Calculated properties

We ran ωB97M-V/SMD//B3LYP-D4 with no outer waters on aqueous [Mo(H3SiO4)(H2O)5]²⁺ (octahedral, quartet, ligand bound by 1 O, protonated at O ×3; ligand, in any protonation state: silicate) and found that its q_IAO(Mo) is 1.54 e, its Σq_IAO over the H3SiO4 ligand is -0.48 e, its average IAO charge per water ligand is 0.19 e, its intrinsic atomic orbital (IAO) charge of the most positive hydrogen is 0.449 e and its Mo spin population is 2.84.
We ran r2SCAN+rVV10 on rescaled rev-vdW-DF2 geometries on a layer of atomic F on the Cu(111) surface (5.9 fluorine atoms per square nanometer) (remark: the same calculation in rev-vdW-DF2 missed its lab check on pure metals) and found that its reaction energy per F atom for HF(g) → F* + ½ H2(g), negative if exothermic is -0.47 eV.
We ran ωB97M-V//r2SCAN+rVV10 on the reaction PH3(g) → PH2* + H* (dissociative adsorption; PH2 goes to the Ga atom and H to the As atom) at two bonded surface atoms (bare Ga and bare As) on clean GaAs(110) under +3.0% biaxial strain (slab model with a 1.44 nm² lateral cell) (remark: r2SCAN+rVV10 missed its lab check on barriers) and found that its activation barrier from the adsorbed state is 1.58 eV, its apparent activation energy (TS relative to the separated reactants) is 0.80 eV and its reverse activation energy is 1.44 eV.
When oxygen vacancy in amorphous mixed In–Y oxide, metal ratio In:Y = 5:1 (mean value over the sites) is calculated with HISS (remark: a learned potential made the glass; not checked against measurements; only 6 of 12 sites gave a value; in r2SCAN it would probably ionise first at most sites; a larger cell would probably lower r2SCAN's barrier at most sites), the lowest vacancy hopping barrier for a single hop in the 0 charge state is 1.42 eV.
We ran DD-PBE0 on HSE06 geometries on substitutional gold (Au_Ge) in Ge (at the measured lattice, charge -2, spin 1/2, about Cs symmetry, nucleus: Ge with 4 Ge at 2.43 to 2.46 Å, 6.12 Å from the atom with the most spin) (remark: sensitive to the k-mesh; the isotropic part lacks core polarization) and found that its isotropic ⁷³Ge hyperfine constant is -7.21 MHz and its b(⁷³Ge) (hyperfine tensor with A∥ = a + 2b) is -0.90 MHz.
When the gas-phase reaction [In(CF3)3]2 → 2 In(CF3)3 is calculated with a collision-limit estimate on ωB97M(2)//PBE0-D3(BJ) (remark: not checked against measurements), the common logarithm of an upper bound on the high-pressure-limit rate constant in s⁻¹ at 200 °C is 10.6 and the common logarithm of an upper bound on the high-pressure-limit rate constant in s⁻¹ at 300 °C is 12.3.
When gaseous NiCp (name: (cyclopentadienyl)nickel) is calculated with G0W0@ωB97X-D3(BJ)//ωB97X-D3(BJ) (remark: not checked against measurements), the negative of the energy of occupied level 7 relative to vacuum, counted from the highest, degenerate levels grouped is 8.5 eV, the negative of the energy of occupied level 8 relative to vacuum, counted from the highest, degenerate levels grouped is 8.8 eV, the negative of the energy of occupied level 9 relative to vacuum, counted from the highest, degenerate levels grouped is 9.0 eV, the negative of the energy of occupied level 10 relative to vacuum, counted from the highest, degenerate levels grouped is 9.3 eV, the negative of the energy of occupied level 11 relative to vacuum, counted from the highest, degenerate levels grouped is 9.5 eV and the negative of the energy of occupied level 12 relative to vacuum, counted from the highest, degenerate levels grouped is 9.7 eV.
We ran LAK with a full core hole on r2SCAN geometries on an O atom (neighbours Ga at 1.79 Å (which has 4 O), Ga at 1.88 Å (5 O), Ga at 1.99 Å (5 O); 1.44 Å from the defect) at an O vacancy (charge +2; the missing O was bonded to 3 Ga; nearest metals Ga at 1.6 Å, Ga at 2.1 Å, Ga at 2.2 Å, Ga at 3.1 Å and Ga at 3.3 Å) in amorphous Ga2O3 (1 eV broadening, energies calibrated against the measured ZnO peak) (remark: such values missed their lab check; a learned potential made the glass; includes a lasting rearrangement of the glass) and found that its O K-edge XANES onset energy at σ = 0.25 Mb is 532.98 eV, its O K-edge XAS centroid (528–548 eV) is 538.89 eV, its oxygen K-edge absorption peak energy (1st of 3 peaks) is 534.9 eV, its energy of the 2nd of 3 maxima in the oxygen K-edge X-ray absorption spectrum is 541.4 eV and its O K-edge absorption peak energy (3rd of 3 peaks) is 545.9 eV.
When HI adsorbed at the bare (-111) face of monoclinic ZrO2 (non-dissociative adsorption, θ = 0.75 nm⁻²) is calculated with HSE06-D3//r2SCAN+rVV10 (remark: not checked against measurements; at best metastable, as a reacted form is lower in r2SCAN+rVV10), the electronic adsorption energy ΔE_ads, exothermic negative is -0.63 eV.
We ran r2SCAN on an O atom (bonded to 1 In and 2 Zn; 2.88 Å from the defect) at interstitial H (charge -1; as H on metal; nearest metals Zn at 1.7 Å, In at 2.2 Å, In at 2.4 Å, Zn at 3.1 Å and In at 3.1 Å) in amorphous oxide of In and Zn in the atomic ratio 5:1 (remark: such values missed their lab check; a learned potential made the glass; usually not the lowest form at this charge; includes a lasting rearrangement of the glass) and found that its ¹⁷O NMR quadrupolar coupling parameter C_Q is 4.99 MHz and its electric-field-gradient (EFG) asymmetry η is 0.09.
We ran harmonic transition-state theory on rev-vdW-DF2 on the reaction Ru(Cp)* → Ru(cyclo[CCHCHCHCH])* + H* on Ru(0001) precovered with 3.9 O per nm² (slab area 1.02 × 10⁻¹⁴ cm² per cell) (remark: this method missed its lab check on clean surfaces' barriers; an adsorbate's ring lies on the surface, and has nearly left its metal) and found that its 300 °C reverse rate constant per site at unit coverages, log10(k/s⁻¹) is 9.4.
We ran HSE06 (relaxed in HSE06) on H interstitial in amorphous In-Sn-Zn-O (In:Sn:Zn = 4:1:1) (sample #1, 150 atoms) (remark: a learned potential made the glass; not checked against measurements; the RPA puts such levels lower in energy) and found that its (+1/-1) transition level below the conduction band minimum (most stable site for each charge state, hydride only for charge -1) is -1.17 eV and its Ec − E(+1/-1), lowest-energy site for each charge state is -0.80 eV.